{"compound": "ScZrV2O6 (scandium zirconium vanadium oxide)", "space_group": "No. 1", "method": "r²SCAN+U", "G [GPa]": 79.0, "Young modulus [GPa]": 208, "Poisson's coefficient ν": 0.31, "crystallographic density D_x [g/cm^3]": 4.89, "hydrostatic bulk modulus [GPa]": 185, "universal anisotropy index A^U": 0.15}
{"compound": "intermetallic Sc6NiGa3", "space_group": "No. 11", "method": "r2SCAN", "number of 4p electrons per gallium atom in filled states": 2.6, "mean energy of the filled gallium 4p states measured from the Fermi level [eV]": -2.19}